Calculated properties

[PET-OMat-S (machine-learned potential)] hexagonal LiAg₃ in P6₃/mmc, #194, +2% (0001) biaxial strain: energy relative to the unstrained cell = 4.382 meV/atom, mean in-plane stress, positive in tension = 1.999 GPa
[MACE-MPA-0 (machine-learned potential)] tetragonal ordered HgS₀.₈Te₀.₂ in I-4m2, #119, +3% (100) biaxial strain: energy relative to the unstrained cell = 11.79 meV/atom, mean in-plane stress, positive in tension = 2.117 GPa
[MEAM (force field)] cubic AlN in Fm-3m, #225, -0.8% (111) biaxial strain: energy relative to the unstrained cell = 2.488 meV/atom, mean in-plane stress, positive in tension = -5.944 GPa
[PBEsol] orthorhombic K₂Sr₃La₂O₇ in Immm, #71, ε = +2.4% along [100], all other strain components zero: energy relative to the unstrained cell = 4.258 meV/atom, uniaxial stress, positive in tension = 3.361 GPa